DFT results

RuOF on Ru(0001) with 5.9 preadsorbed I atoms per nm², supercell area of 1.02 nm²
functional: rev-vdW-DF2
Bader charge on the adsorbate (net): -0.62 e
Δφ on adsorption: 0.67 eV
largest harmonic frequency of the adsorbed species: 597 cm-1

atomic F adsorbed on bare Ni(100), coverage 1.04 per nm²
functional: r²SCAN+rVV10
Bader charge on the adsorbate (net, positive for electron loss): -0.72 e
ΔΦ: 0.05 eV
adsorbate spin magnetic moment from Hirshfeld partitioning (absolute value): 0.09 Bohr magnetons